Calculated properties

- Mo2CoS4 (space group No. 12), +1.5% biaxial strain parallel to (001): r²SCAN electronic DOS in a window of about ±0.2 eV centered on the Fermi energy 0.464 states/eV per atom
- HfZrMo4 (space group F-43m), at 5 GPa: PBEsol average volume per atom 17.3 Å³ per atom
- Ga2AlAs2Sb (space group Cm), +2.25% shear strain between [001] and [010]: PBE average distance from each atom to its closest neighbor 2.521 Å, shortest center-to-vertex distance in the Al coordination polyhedron 2.481 Å, distance from Al to its farthest first-shell neighbor 2.683 Å
- InGaAsBi (space group No. 160): LDA elastic constant C44 21.23 GPa, Voigt-Reuss-Hill Poisson ratio ν_VRH 0.299, longitudinal wave speed cL in a polycrystal 3.557 km/s, aggregate shear-wave velocity VS 1.903 km/s, Debye temperature from elastic constants 205.0 K
- Li2Cu2NCl (space group No. 71), +1% biaxial strain parallel to (010): PBE (remark: doubtful) hole effective mass mh* harmonically averaged over directions 1.454 m₀
- Al3GaO6 (space group R-3), +1% biaxial strain in the (0001) plane: PET-MAD-S 1.6 (machine-learned potential) strain energy 2.945 meV per atom, mean in-plane stress σ∥ (positive = tensile) 5.273 GPa
- cubic PbTiO3 (space group Pm-3m), at 5 GPa: PBE (remark: without LO-TO splitting) highest Γ-point phonon frequency 489 cm^-1; vs experiment: PbTiO3 (tetragonal, P4mm) at ambient pressure: highest zone-centre phonon 794 cm⁻¹ (single crystal, A1(LO3) mode, Raman)
- 1T-RhTe2 (space group P-3m1), -2.4% biaxial strain in the (0001) plane: PBE electronic DOS in a window of about ±0.2 eV centered on the Fermi energy 0.499 states/eV per atom, average Fermi velocity 6.691 10⁵ m/s, strain energy 11.36 meV per atom, mean in-plane stress σ∥ (positive = tensile) -3.101 GPa
- In2GaAlSb4 (space group No. 115): PBEsol calculated Eg 0.00 eV
- ScGaO3 (space group No. 155): LDA me* 0.42 m₀
- NbRh6Ge6 (space group No. 191): PBEsol average volume per atom 15.0 Å³ per atom
- HgZnS2 (space group P3m1), -3.6% biaxial strain in the (0001) plane: LDA average volume per atom 20.8 Å³ per atom
- Nb2W2Mo (space group No. 12): PBEsol average volume per atom 16.3 Å³ per atom
- YSn3 (space group No. 225): PBEsol (remark: doubtful: the cell is unstable against strain in DFT) elastic constant C11 15.21 GPa, elastic constant C12 80.17 GPa, elastic constant C44 8.26 GPa
- LiYSi2O6 (space group P4/mmm), at 4 GPa: revPBE calculated Eg 4.55 eV
- YSc2AlN4 (space group Cm): PBEsol E_f -1.72 eV atom⁻¹